HSE gives NiPtSb2Sc2 [P-4m2, No. 115] (remark: doubtful: it includes the strain energy of another functional's geometry) a formation energy referenced to the F-43m phases of ScPtSb and ScNiSb of 15.90 meV per atom.